Simulation summary

r2SCAN+rVV10 predicts that S substituting for Te in TaW3Se7Te [P3m1] (1 in 4) has a lattice constant a of 3.340 Å, a lattice constant c of 26.60 Å, a mean distance from the doped site to its 3 nearest neighbours of 2.455 Å and a change in volume per atom of -0.849 %.

vdW-DF-cx gives SrPd2GeP [I4mm] a density of states within about 0.4 eV of the Fermi level of 0.492 states/eV per atom.

r²SCAN predicts that the (110) surface of Ag3GeS4 [Pmn21] (10.2 Å film) has a surface energy of 0.2 J/m².

r²SCAN gives a (110)-oriented surface of half-Heusler YbPtSb (6.9 Å film) a work function of 3.8 eV.

WC predicts that the neutral Cr vacancy (V_Cr) in CrGa₃ [P4₂/mnm, tetragonal] (32-atom cell, Ga-rich) (remark: doubtful: it includes the strain energy of another functional's geometry) has a formation energy of 1.4 eV.

HSE06 gives the neutral Zn vacancy (V_Zn) (site 2 of 4) in Mg₄LaZn₈ [C2/m, monoclinic] (26-atom cell, from the pure elements) (remark: doubtful: it includes the strain energy of another functional's geometry) a formation energy of 1.1 eV.

r²SCAN gives Ca-site Cd (Cd_Ca) in calcium hexafluoroplatinate [R3̄, rhombohedral] (1 in 4) a substitution energy of 5.3 eV.

HSE06 gives Ca₂Cu₂Si [C2/c, monoclinic] (remark: doubtful: it includes the strain energy of another functional's geometry) a formation energy of -0.3 eV per atom.

r2SCAN+rVV10 predicts that Bi-site Ca (Ca_Bi) in GeBi₂Te₄ [R3̄m, rhombohedral] (12.5% Ca) has a calculated widest gap near the Fermi level of 0.955 eV and a calculated gap between filled and empty levels of 0.000 eV. Measurements on undoped GeBi2Te4 (R-3m) find a band gap of 0.18 eV.

r²SCAN predicts that a (001)-oriented surface of K₂NiCl₄ [I4/mmm, tetragonal] (15.0 Å film) has a calculated band gap of 1.1 eV.

rev-vdW-DF2 predicts that Ge-site Ga (Ga_Ge) in chalcopyrite zinc germanium arsenide (1 in 10) (remark: doubtful: it includes the strain energy of another functional's geometry) has a substitution energy of -0.3 eV.

HSE06 predicts that a (001)-oriented surface of Y₃Cu₂Zn₄ [C2/m, monoclinic] (22.7 Å film) has a calculated band gap of 0.0 eV.

GGA-PBEsol gives Nb₅Cu [P4/mmm, tetragonal] a bulk modulus of 181 GPa.

PET-OMAD-S+D3(BJ) (machine-learned potential) predicts that a two-dimensional (2D) nanosheet of ordered GaTe₀.₂₅S₀.₇₅ [Cm, monoclinic] (1 layer) has a formation energy of -0.5 eV per atom.

r²SCAN gives a neutral Mn vacancy in RaMn2O3 [C2/m] (36-atom cell, from the pure elements) a formation energy of 1.3 eV.

MS-PBEl predicts that a (110)-oriented surface of RhSn₄ [Ccce, orthorhombic] (5.5 Å film) has a work function of 4.3 eV.